crystal  case  functional  remark  result
zircon-type HfSiO4  Ge incorporated on the Hf sublattice (GeHf), charge -1, spin 1/2, about C2v symmetry, nucleus: Ge with 6 O at 2.07 to 2.20 Å, part of the defect and with the most spin  HSE06  this charge is never the stable one  net spin on the atom (in its Voronoi cell) 0.460 electrons; net s spin on the atom (in its PAW sphere) 0.444 electrons; net p spin on the atom (in its PAW sphere) 0.034 electrons
a-SiO2 with a surface OH coverage of 4.1 per nm²  reaction Mo(cht)(CO)3 → Mo(cht)(CO)2* + CO (Mo(cht)(CO)3 = tricarbonyl(cycloheptatriene)molybdenum) at a full inhibitor layer of (dimethylamino)trimethylsilane (bound by SiMe3(NMe2) + H* → SiC3H9* + C2H7N; 2.8 per nm²), supercell area 1.45 nm², p_gas = 10 Pa  transition-state theory on r2SCAN+rVV10  not checked against measurements; a spectator ligand has slipped on or left its metal; from a constrained structure, not a true saddle; one patch of a glass that a learned potential made; the slab has a lower form; with estimated vibrations  log10 of the net rate per site in s⁻¹, ignoring competing reactions (150 °C) -31.0; log10 of the net rate per site in s⁻¹, ignoring competing reactions (250 °C) -25.4; log10 of the net rate per site in s⁻¹, ignoring competing reactions (350 °C) -21.5